A (001) slab of monoclinic AlGaInN$_3$ in P2$_1$, monoclinic (9.8 Å film) was studied in DFT-PBEsol, where its surface energy equals 2.02 J/m². Within rigid-ion Morse (force field), the (10-11) surface of Sc2O3 in R-3c (8.9 Å film) is found to have a surface energy of 2.12 J/m². A neutral Mo vacancy in 3R-MoTe2 in R3m (36-atom cell, Mo-rich) was studied in DFT-r2SCAN (remark: doubtful: it includes the strain energy of another functional's geometry), where its formation energy equals 3.69 eV. Within PBE+D3(BJ), P substituting for Se (site 4 of 7) in Hf4Se7Te in Pm (1 in 14) is found to have a substitution energy of 1.70 eV. A (10$\bar{1}$0) slab of hexagonal VN in P6$_3$/mmc, hexagonal (7.1 Å film) was studied in RPBE, where its work function equals 3.88 eV. As measured, VN (Fm-3m) has a work function of 3.56 eV. Within DFT-r2SCAN, a (010) slab of monoclinic ordered In$_{0.75}$Ga$_{0.25}$As$_{0.5}$Sb$_{0.5}$ in Cm, monoclinic (8.8 Å film) is found to have a surface energy of 0.49 J/m². Within PBE+D3, a sheet of AgSiF6 in P-1 (1 layer) (remark: doubtful: it includes the strain energy of another functional's geometry) is found to have a formation energy of -2.24 eV per atom. Within PBEsol+D3(BJ), a (001)-oriented film of AgCa (about 14 Å thick, with Zn for the outermost Ag) is found to have a work function of 3.12 eV.